First-principles data

formula; space group; case; functional; remark; result
amorphous indium gallium zinc oxide with an atomic ratio of In:Ga:Zn = 2:2:1; -; "O atom (bonded to 4 In; 4.00 Å from the defect) at interstitial H (charge -1; as a hydroxyl; nearest metals Zn at 2.4 Å, In at 2.7 Å, In at 2.8 Å, Ga at 2.9 Å and In at 3.1 Å)"; HSE06 on r²SCAN geometries; "such values missed their lab check; a learned potential made the glass; metals trap two of the electrons, and in HSE06 such forms are almost never as stable as charge +1"; nuclear quadrupole coupling constant C_Q of ¹⁷O 2.51 MHz
InGaZnO4; P2/m; F_i, with its cations ordered, net spin 2 μB at charge +1 and 1 μB at charge 0, in a metastable form at charge 0; HISS; "the same atoms are lower as another defect; from an extrapolated curve; such values missed their lab check"; "Franck–Condon shift dFC in charge state +1, from the geometry of charge state 0 1.37 eV; Huang–Rhys factor on the q = +1 potential energy surface, starting from the q = 0 structure 50"
B33 ZrNi; Cmcm; axes a < c < b; RPBE + Boltzmann transport with electron-phonon scattering; "the same calculation in r2SCAN missed its lab check on Hall coefficients for a constant mean free path; the lattice has imaginary phonons at 295 K in one or more functionals"; "ordinary low-field Hall coefficient RH for B ∥ a at 295 K (negative for electrons) -2.79 ×10⁻¹⁰ m³/C; low-field Hall coefficient R0 for H ∥ b at T = 295 K -2.23 ×10⁻¹⁰ m³/C; low-field ordinary RH (295 K, H ∥ c) -2.48 ×10⁻¹⁰ m³/C; low-field ordinary Hall constant at 295 K, averaged over field directions (positive if hole-like) -2.50 ×10⁻¹⁰ m³/C; phonon-limited Hall mobility at 295 K from direction-averaged transport coefficients 8.4 cm²/Vs"
CH2(ads) on (Co,Si)-terminated CoSi(100) with SiCl(ads) already present at 9.4 nm⁻²; -; 1.17 nm² cell; RPBE//rev-vdW-DF2; "the same calculation in rev-vdW-DF2 missed its lab check on clean surfaces; the layer rearranges into a higher form than its reference, and a lower one may exist"; "ΔE_form (ref. CH4(g) and H2(g)) 2.10 eV; change in adsorption energy relative to the clean surface (positive = weaker binding) 0.88 eV"
clean TiN(100) surface; -; "reaction [C5H7O2]* + Hf(NMe2)4 → NMe2* + [C5H7O2]Hf(NMe2)3* (Hf(NMe2)4 = tetrakis(dimethylamido)hafnium) at a full inhibitor layer of acetylacetone (enol) (bound by Hacac → C5H7O2* + ½ H2; 3.4 per nm²), less one molecule per cell,, 1.78 nm² cell"; r²SCAN+rVV10; -; "Bader charge of the reacting Ti atom at the transition state 2.00 e; Bader charge of the reacting O atom at the transition state -1.27 e; Bader charge of the reacting Hf atom at the transition state 2.52 e; Bader charge of the reacting N atom at the transition state -1.19 e"
a 2-atom Pt cluster on monolayer 1T-SnS2; -; lowest form found, including any reaction with the surface; HSE06+D3(BJ)//r²SCAN+rVV10; "the same calculation in r2SCAN+rVV10 missed its lab check; it reacts with the surface, and a lower structure may well be missing"; "Eb/n relative to isolated adatoms (positive = attractive) 0.07 eV; mean adsorption energy per atom relative to free atoms (positive = exothermic) 4.79 eV"
gas-phase reaction CH3CH(CH3)NHCCH → CH3CHCH3 + CHCNH; -; -; a collision-limit estimate on r²SCAN-D4//PBE0-D3(BJ) with Lindemann falloff; not checked against measurements; log k upper limit (base 10, k in s⁻¹) at 300 °C and 100 Pa N2 -1.6
gaseous Rh(CNMe); -; name: (methyl isocyanide)rhodium; binary-encounter-Bethe (BEB) theory on Hartree-Fock orbitals with an ωB97M-V threshold; "not checked against measurements; Hartree-Fock's electronic state may differ from DFT's"; "electron-impact ionisation rate coefficient for Maxwellian electrons at kT = 2 eV 1.2e-15 m³/s; electron-impact ionisation rate coefficient for Maxwellian electrons at kT = 3 eV 5.5e-15 m³/s; electron-impact ionisation rate coefficient for Maxwellian electrons at kT = 5 eV 2.4e-14 m³/s; electron-impact ionisation rate coefficient for Maxwellian electrons at kT = 10 eV 9.6e-14 m³/s"
CCCHCCC* fragmentation step giving CHCCC* + C2* on an Mo(321) slab; -; -; rev-vdW-DF2; -; "stretched C–C distance of the dissociating bond in the transition state 1.93 Å; ν_imag of the transition state (magnitude, slab frozen) 394 cm-1; net QTAIM charge on the adsorbate in the transition state -3.60 e; zero-point energy correction to the forward activation energy -0.13 eV"
wurtzite CdSe; P63mc; W_Cd, with the pure elements as reservoirs; hybrid DFT (HSE06); "a hybrid suits this metal reservoir poorly; not checked against measurements"; "midgap formation energy 2.95 eV; defect charge state q (EF at midgap) 2 e; formation energy in the +2 charge state with the Fermi level at the valence band maximum 1.36 eV; formation energy in the +1 charge state with the Fermi level at the valence band maximum 2.66 eV"
isolated neutral Cr–Pd atom pair; -; lowest electronic state found, head-on collision, by centre-of-mass energy; scalar-relativistic ωB97M-V; not checked against measurements; "classical turning point at 1 eV 1.844 Å; classical turning point at 3 eV 1.717 Å; classical turning point at 10 eV 1.517 Å; classical turning point at 30 eV 1.283 Å; classical turning point at 100 eV 1.030 Å; classical turning point at 300 eV 0.809 Å"
4H-SiC; -; B_Si-C_i complex, 4H polytype, charge +1, on the Si site with 4 C at 1.88 to 1.89 Å; DFT (r2SCAN); "such values missed their lab check; the frozen core may make Si's shifts 10 to 20% too large"; "initial-state Si 2p core-level binding-energy shift relative to the perfect crystal (single atom 3.0 Å from the defect center, lower value of the 2 inequivalent sites at that distance) 0.53 eV; initial-state Si 2p core-level binding energy shift relative to the pristine crystal, averaged over 2 atoms at 3.0 Å from the defect center (higher value of 2 inequivalent site types at that distance) 0.69 eV; initial-state contribution to the Si 2p XPS binding-energy shift from the pristine crystal, averaged over 4 atoms 3.1 Å from the defect centre 0.31 eV; initial-state contribution to the Si 2p XPS binding-energy shift from the pristine crystal, averaged over 4 atoms 3.2 Å from the defect centre 0.48 eV"